Computed values

At the r2SCAN+rVV10 with HSE06 band edges level, MoSi2 (001) on top of ScAlN2 (010) [wurtzite (10-10)] (remark: this method failed a lab check: a barrier's change between two metals on one substrate) shows an electron barrier of 1.23 eV and a hole barrier of 2.98 eV.

At the r2SCAN+rVV10 with HSE06 band edges level, InGaAs2 (001) [zincblende (100)] deposited on ZnSnAs2 (100), coincidence cell 3 (remark: not checked against measurements) shows a valence offset (film less substrate) of -0.02 eV and a conduction offset (film less substrate) of -0.11 eV.

At the a dielectric-dependent hybrid with spin–orbit coupling level, the KNbO3–LaScO3 heterointerface, (001) orientation, at the in-plane lattice constant of SrZr0.5Sn0.5O3 (remark: this method failed a lab check: barrier for electrons) shows an electron barrier from the first layer into the second of 3.058 eV.

According to r2SCAN+rVV10, the Ir (111)/SnO2 (100) interface has a spacing of 1.83 Å.